Computed values

HSE06 hybrid DFT gives the Ag2 In1 Mg2(100) surface (space group P4/mbm, No. 127) (3.8 Å film) (remark: doubtful: it includes the strain energy of another functional's geometry) a surface energy σ of 0.80 J m-2. N12 gives the Co1 Ir1 Ta1(10-10) surface (space group P6<sub>3</sub>/mmc, No. 194) (3.7 Å film) a surface energy σ of 2.72 J m-2. r2SCAN meta-GGA gives the Ba1 Ca6(10-10) surface (space group R-3, No. 148) (9.5 Å film) (remark: doubtful: it includes the strain energy of another functional's geometry) a surface energy σ of 0.49 J m-2. r2SCAN meta-GGA gives the Nb1 Sc1 Si1(100) surface (space group P4/nmm, No. 129) (5.8 Å film) a surface energy σ of 2.08 J m-2. PBEsol+D3 gives the (100) surface of Cd2HgS3 (space group Cmc21) (12.4 Å film) (remark: doubtful: it includes the strain energy of another functional's geometry) a surface energy σ of 0.57 J m-2. r²SCAN+SOC gives the Ge2 Mo1 W1(11-20) surface (space group P-6m2, No. 187) (9.5 Å film) (remark: doubtful: it includes the strain energy of another functional's geometry) a surface energy σ of 2.14 J m-2. r2SCAN meta-GGA gives the Al2 La1 Pt3(110) surface (space group Cmcm, No. 63) (12.7 Å film) a surface energy σ of 1.58 J m-2. MS0 gives the (100) surface of Mg2Cd2HgTe5 (space group Imm2) (6.9 Å film) (remark: doubtful: it includes the strain energy of another functional's geometry) a surface energy σ of 0.30 J m-2. SOGGA gives the (010) facet of Sb<sub>2</sub>Se<sub>3</sub> (antimony selenide) (space group P2<sub>1</sub>/m, No. 11) (8.0 Å film) (remark: doubtful: it includes the strain energy of another functional's geometry) a surface energy σ of 0.32 J m-2. PET-OMat-S (machine-learned potential) gives the Cr1 W1(110) surface (space group Pm-3m, No. 221) (8.5 Å film) a surface energy σ of 3.22 J m-2. r²SCAN+rVV10 predicts that the (110) surface of Ta3Au (space group P4/mmm) (9.5 Å film) (remark: doubtful: it includes the strain energy of another functional's geometry) has a surface energy σ of 2.52 J m-2. DFT (PBEsol) gives the C1 Ge2 Si3(11-20) surface (space group P3m1, No. 156) (3.6 Å film) a surface energy σ of 0.59 J m-2.